When Pb4Cu(SO4)2(OH)6 (P-1) is calculated with r²SCAN shifted to the HSE06 gap, the refractive index at 589 nm at 38° to the c axis is 1.81, the index of refraction at 589 nm along a principal axis tilted 46° from b is 1.83 and the refractive index at 589 nm in a direction 26° from the a axis is 1.84.
We ran r²SCAN shifted to the HSE06 gap+SOC on Cs2In2Bi2O (C2/m) and found that its RI at 589 nm (along b) is 3.41, its refractive index n at 589 nm for polarisation normal to (100) is 2.89 and its c-axis refractive index at 589 nm is 3.23.
When TlCdO(PO4) (C2/c) is calculated with r²SCAN shifted to the HSE06 gap, the refractive index (589 nm, nearly ⊥ bc plane) is 1.85, the RI at 589 nm (along b) is 1.96 and the refractive index at 589 nm at 5° to the c axis is 1.97.
When Nb2FeRuAs2 (Pm) is calculated with r²SCAN shifted to the HSE06 gap, the refractive index at 589 nm in a direction 37° from the a axis is 5.58, the RI at 589 nm (along b) is 5.61 and the refractive index at 589 nm at 27° to the c axis is 5.62.
When Ba4TiIr2O10 (Cmc2_1) is calculated with r²SCAN shifted to the HSE06 gap, the refractive index na at 589 nm is 2.02, the RI at 589 nm (along b) is 2.33 and the c-axis refractive index at 589 nm is 2.31.
When MnIn6Cl8 (R-3) is calculated with r²SCAN+U+rVV10 shifted to the HSE06 gap, the ordinary refractive index at 589 nm is 2.37 and the c-axis refractive index at 589 nm is 2.52.
We ran r²SCAN shifted to the HSE06 gap on Li4Tb3BiS8 (R-3m) and found that its ordinary refractive index at 589 nm is 2.67 and its c-axis refractive index at 589 nm is 2.53.
We ran r²SCAN shifted to the HSE06 gap on Y3Re2O10 (C2/m) and found that its refractive index at 589 nm at 36° to the c axis is 1.98, its index of refraction at 589 nm along a principal axis tilted 17° from b is 2.22 and its refractive index at 589 nm at 56° to the c axis is 3.95.
We ran r²SCAN+rVV10 shifted to the HSE06 gap on C24H32N8O6S2 (P-1) and found that its index of refraction at 589 nm along a principal axis tilted 33° from b is 1.62, its refractive index at 589 nm in a direction 45° from the a axis is 1.79 and its refractive index at 589 nm at 44° to the c axis is 1.87.
When Li2UPuBr8 (P2/m) is calculated with r²SCAN+U shifted to the HSE06 gap, the RI at 589 nm (along b) is 1.80, the refractive index at 589 nm in a direction 41° from the a axis is 1.82 and the refractive index at 589 nm at 44° to the c axis is 1.90.
When Li4PdGeO6 (C2) is calculated with r²SCAN shifted to the HSE06 gap, the refractive index n for 589 nm light polarised normal to (001) is 2.10, the RI at 589 nm (along b) is 2.30 and the refractive index na at 589 nm is 2.30.
We ran r²SCAN+rVV10 shifted to the HSE06 gap on NaSnP (P3m1) and found that its ordinary refractive index at 589 nm is 4.10 and its c-axis refractive index at 589 nm is 3.68.
We ran r²SCAN shifted to the HSE06 gap+SOC on TlAlBr4 (P2/c) and found that its refractive index at 589 nm at 31° to the c axis is 1.92, its RI at 589 nm (along b) is 1.96 and its refractive index at 589 nm in a direction 14° from the a axis is 1.97.
When Rb3CuNi2F9 (C2/m) is calculated with r²SCAN+U shifted to the HSE06 gap, the refractive index at 589 nm in a direction 35° from the a axis is 1.51, the RI at 589 nm (along b) is 1.55 and the refractive index at 589 nm at 38° to the c axis is 1.55.
When C17H12N2O (P-1) is calculated with r²SCAN+rVV10 shifted to the HSE06 gap, the refractive index at 589 nm in a direction 9° from the a axis is 1.59, the index of refraction at 589 nm along a principal axis tilted 43° from b is 2.01 and the refractive index at 589 nm at 27° to the c axis is 2.46.
We ran r²SCAN+rVV10 shifted to the HSE06 gap on K4Y3InS8 (R-3m) and found that its ordinary refractive index at 589 nm is 2.38 and its c-axis refractive index at 589 nm is 2.21.
We ran r²SCAN shifted to the HSE06 gap on BaCu2Ge3O9·H2O (Cmcm) and found that its refractive index na at 589 nm is 1.87, its RI at 589 nm (along b) is 1.86 and its c-axis refractive index at 589 nm is 1.81.
When YBiCl6 (C2) is calculated with r²SCAN shifted to the HSE06 gap+SOC, the refractive index n for 589 nm light polarised normal to (001) is 1.95, the refractive index na at 589 nm is 2.03 and the RI at 589 nm (along b) is 2.03.
We ran r²SCAN shifted to the HSE06 gap on HT-clinoenstatite magnesium metasilicate and found that its refractive index at 589 nm at 25° to the c axis is 1.61, its RI at 589 nm (along b) is 1.62 and its refractive index at 589 nm in a direction 48° from the a axis is 1.63. Measurements on MgSiO3 (clinoenstatite) find a refractive index of 1.66 (at 589 nm, single value).
We ran r²SCAN+rVV10 shifted to the HSE06 gap on AgRe2O8 (P-1) and found that its refractive index at 589 nm at 46° to the c axis is 2.01, its index of refraction at 589 nm along a principal axis tilted 41° from b is 2.18 and its refractive index at 589 nm in a direction 41° from the a axis is 2.18.
We ran r²SCAN+rVV10 shifted to the HSE06 gap on HgSn2I4 (R-3m) and found that its ordinary refractive index at 589 nm is 3.00 and its c-axis refractive index at 589 nm is 3.06.
When Rb3La2PuO6 (C2/m) is calculated with r²SCAN shifted to the HSE06 gap, the refractive index at 589 nm nearly normal to the ab plane is 1.88, the index of refraction at 589 nm along a principal axis tilted 8° from b is 2.01 and the refractive index at 589 nm in a direction 11° from the a axis is 2.02.
When CaAg2GeSe4 (Pmn21) is calculated with r²SCAN+rVV10 shifted to the HSE06 gap, the refractive index na at 589 nm is 2.82, the RI at 589 nm (along b) is 2.92 and the c-axis refractive index at 589 nm is 2.93.
We ran r²SCAN shifted to the HSE06 gap on YAlTiO5 (Pbam) and found that its refractive index na at 589 nm is 2.00, its RI at 589 nm (along b) is 2.05 and its c-axis refractive index at 589 nm is 2.03.